Calculated properties

Q: What does optB88-vdW//rev-vdW-DF2 give for N2 on Rh(111) in the presence of preadsorbed EtCp (1.9 ligands/nm²) (1.57 nm² cell) (remark: the same calculation in rev-vdW-DF2 missed its lab check on clean surfaces; the clean surface's cell may differ in width)?
A: The adsorption energy penalty vs. the clean surface (positive = weaker binding) is -0.02 eV.

Task: estimate the RPBE//rev-vdW-DF2 result for NO adsorbed on Ru(0001) precovered with 1.3 hfac per nm² (1.59 nm² cell, hfac: hexafluoroacetylacetonate) (remark: the same calculation in rev-vdW-DF2 missed its lab check on clean surfaces; the clean surface's cell may differ in width).
Answer: adsorption energy penalty vs. the clean surface (positive = weaker binding) -0.03 eV